Computed values

anatase TiO2 supercell of 16 formula units with 2 Ti replaced by Al and 1 O vacancy, lowest-energy configuration found, zero stress by r²SCAN+rVV10 (remark: this method missed its lab check; these methods wrongly put other TiO2 phases below rutile) => E − E_rutile 30.5 meV per formula unit
F⁻-induced Si–Si bond scission in the silicon model cluster Si(SiH3)(OH)2–SiH3 in water, associative pathway, 3 additional explicit waters, etchant concentration 1 mol/L by ωB97M-V/SMD//B3LYP-D4 (remark: this method missed its lab check) => gas-phase electronic term ΔE‡_gas of the Gibbs energy of activation at 25 °C -89.1 kJ mol⁻¹, continuum solvation contribution to the Gibbs energy of activation at 25 °C 62.4 kJ mol⁻¹, zero-point vibrational energy (ZPVE) contribution to the Gibbs energy of activation at 25 °C 9.7 kJ mol⁻¹, thermal enthalpy part of the Gibbs energy barrier at 25 °C -3.6 kJ mol⁻¹, entropic contribution (−TΔS‡) to the Gibbs free energy of activation at 25 °C 63.0 kJ mol⁻¹
amorphous Si3N4 with surface densities of 4.3 NH2 and 4.3 NH per nm², reaction Ru(chd)(CO)3 → Ru(chd)(CO)2* + CO (Ru(chd)(CO)3 = tricarbonyl(1,3-cyclohexadiene)ruthenium), lateral cell area 1.16 nm², under 10 Pa of gas by transition-state theory on rev-vdW-DF2//r²SCAN+rVV10 (remark: this method missed its lab check on sticking probabilities; its edge-sharing tetrahedra may be unusually reactive; one patch of a glass that a learned potential made; the slab has a lower form) => log10 of the net rate per site in s⁻¹ at 150 °C, ignoring competing reactions -12.0, log10 of the net rate per site in s⁻¹ at 250 °C, ignoring competing reactions -9.8, log10 of the net rate per site in s⁻¹ at 350 °C, ignoring competing reactions -8.4, log10 of the net rate per site in s⁻¹ at 450 °C, ignoring competing reactions -7.3
clean Si(001)-2×1 having a lone arsenic atom in the subsurface position just under the site, reaction SiH2Cl2(g) → SiHCl2* + H* (dissociative adsorption) at the two atoms of one dimer (bare Si and bare Si), lateral cell area of 2.36 nm² by rev-vdW-DF2//r²SCAN+rVV10 (remark: r2SCAN+rVV10 missed its lab check on barriers) => activation energy from the adsorbed state 0.29 eV, energy of the transition state above the separated reactants -0.04 eV, activation energy of the reverse reaction 1.93 eV, overall energy barrier (largest rise from any state to a later one) 0.29 eV
(CH3)2NNH2 on Mo(110) by detailed balance with unit sticking on rev-vdW-DF2 (remark: this method missed its lab check on binding energies) => base-10 logarithm of the desorption rate constant in s⁻¹ at 200 °C -0.2, base-10 logarithm of the desorption rate constant in s⁻¹ at 300 °C 3.0, base-10 logarithm of the desorption rate constant in s⁻¹ at 400 °C 5.1
an extra Bi atom in amorphous SiO2, charge -1, mean over cells' lowest sites by r²SCAN (remark: a learned potential made the glass) => net Bader charge of Bi 0.05 e, spin moment of the whole cell (N↑ − N↓) 1 μB
amorphous InZnO_x (In/Zn = 1/1), Zn atom (bonded to 3 O; to 4 O without the defect; 3.21 Å from the defect) at interstitial H (charge -1; as a hydroxyl; nearest metals Zn at 2.2 Å, Zn at 2.4 Å, In at 2.6 Å, In at 2.6 Å and In at 2.7 Å) by r²SCAN (remark: such values missed their lab check; a learned potential made the glass; metals trap two of the electrons, and in HSE06 such forms are almost never as stable as charge +1; includes a lasting rearrangement of the glass) => zinc-67 quadrupolar coupling C_Q 23.8 MHz, EFG asymmetry parameter η 0.07
amorphous HfO2 surface with an OH density of 6.7 nm⁻², reaction O-H* + HfCp2Cl2 → O-Hf(C5H5)Cl2* + CpH (HfCp2Cl2 = dichlorobis(cyclopentadienyl)hafnium) at a full inhibitor layer of bis(dimethylamino)dimethylsilane (bound by SiMe2(NMe2)2 + H* → SiC4H12N* + C2H7N; 1.7 per nm²), lateral cell area 1.19 nm², under 10 Pa of gas by transition-state theory on optB88-vdW//r²SCAN+rVV10 (remark: not checked against measurements; from a constrained structure, not a true saddle; one patch of a glass that a learned potential made; with estimated vibrations) => log10 of the first-order rate constant for reaction of the adsorbed species, in s⁻¹, at 250 °C -12.2
molybdenum interstitial in amorphous Zr2Al2O7, for q = +1, averaged over cells with only the lowest-energy site of each counted by r²SCAN (remark: a learned potential made the glass) => net Bader charge of Mo 1.33 e, spin moment of the whole cell (N↑ − N↓) 1 μB
clean Pt(111), one impact of a neutral 6.8 eV Xe atom, angle to normal: 30°, impact parameters: 1.76 Å and 1.02 Å (two top-layer Pt atoms), slab temperature: 0 K, time: at max. force on projectile by r²SCAN (remark: not checked against measurements; one trajectory, not a mean) => relative potential energy (reference: substrate at rest, projectile far from the surface) 2.55 eV
clean W(110), HfCl4 adsorbed on a full inhibitor layer of hexanethiol (bound by HexSH → C6H13S* + ½ H2; 6.1 per nm²), less one molecule per cell,, lateral cell area 1.48 nm², under 10 Pa of gas by transition-state theory on rev-vdW-DF2//r²SCAN+rVV10 (remark: not checked against measurements; the reference layer relaxed to a lower form; with estimated vibrations) => log10 of the equilibrium site occupancy (fraction of sites) by the intact molecule at 250 °C, neglecting reactions -9.2
interstitial hydrogen at an asymmetric 70° grain boundary in hexagonal close-packed ruthenium, boundary planes (10 -6 -4 1)/(8 -6 -2 -9), site at rank 80 of 112 in descending stability according to a machine-learned interatomic potential, solute atoms per area 0.99 nm⁻² by PBEsol + Landauer transport (remark: the same calculation in r2SCAN missed its lab check on pure metals' clean boundaries) => excess specific resistance relative to the clean boundary 0.089 fΩ m², area-normalized resistance 0.852 fΩ m², 1 − T̄ for electrons incident from the (10 -6 -4 1) grain (T̄ = mean transmission probability) 54.5 %, 1 − T̄ for electrons incident from the (8 -6 -2 -9) grain (T̄ = mean transmission probability) 60.0 %, area-normalised Landauer conductance, G/A 0.6718 ×10¹⁵ S/m²